Computed values

[HSE06@PBE] Ge2CO2 (I-4m2), sheet, 5 layers: EA = 5.66 eV
[DFT-PBEsol] (0001)-oriented ScSn3 surface (P63/mmc, no. 194), 5.6 Å film: specific surface energy = 0.48 J m⁻²
[r²SCAN+rVV10] In2GaSeS3 (P3m1): mean density of states in a window of roughly ±0.2 eV centred on EF = 0.424 states/eV per atom
[MACE-MPA-0 (machine-learned potential)] ordered HgS0.5Se0.5 (P3m1, no. 156), I at the Se position, 1 in 9: substitutional energy = -0.09 eV